First-principles data

Compound & System & Theory & Remark & Result \\
\hline
bare Ru(0001) & reaction Ru(EtCp)2 → C14H17Ru* + H* (by C-H scission; Ru(EtCp)2 = bis(ethylcyclopentadienyl)ruthenium) at a full inhibitor layer of trimethylamine (bound by NMe3 → C3H8N* + ½ H2; 3.2 per nm²), less one molecule per cell,, 1.57 nm² cell, gas at 10 Pa & transition-state theory on rev-vdW-DF2//r2SCAN+rVV10 & not checked against measurements; assumes that the H is carried off; with estimated vibrations & base-10 logarithm of the per-site net rate in s⁻¹ at 150 °C, assuming no competing reactions 4.1; base-10 logarithm of the per-site net rate in s⁻¹ at 250 °C, assuming no competing reactions 3.7; base-10 logarithm of the per-site net rate in s⁻¹ at 350 °C, assuming no competing reactions 3.0 \\
fourth intermediate in the aqueous cleavage of the Si-N bond of Si(NH2)2(OH)-N(SiH3)2 (a cluster model of silicon nitride) by HF & 3 further explicit waters, etchant at 1 mol/L, associative path; at this point: adduct & B3LYP-D4/C-PCM & - & length of the Si–N bond to the leaving group 1.969 angstrom; silicon–fluorine distance in the new bond 1.704 angstrom; angle of the new bond relative to the bond to the leaving group 91 degrees \\
anatase cell of 12 TiO2 units in which lead replaces 1 of the titanium atoms and 1 oxygen atom is missing & lowest-energy configuration found, zero stress, space group P1 & r2SCAN+rVV10 & not checked against measurements; the anatase cell is partly reconstructed & shortest crystallographic axis length 3.486 angstrom; median of the lattice constants a, b and c 3.724 angstrom; max(a, b, c) 10.826 angstrom; cell volume divided by the number of formula units 35.11 Å3; maximum atomic offset with respect to the ideal structure 1.05 angstrom \\
non-crystalline In–Ga–Zn oxide with [In]:[Ga]:[Zn] = 2:1:1 & O atom (bonded to 3 In; 3.94 Å from the defect) at interstitial H (charge -1; as H on metal; nearest metals In at 1.7 Å, Zn at 2.3 Å, Ga at 3.0 Å, In at 3.4 Å and In at 3.4 Å) & r2SCAN & such values missed their lab check; a learned potential made the glass; usually not the lowest form at this charge & C_Q(¹⁷O) 4.33 MHz; electric-field-gradient (EFG) asymmetry η 0.57 \\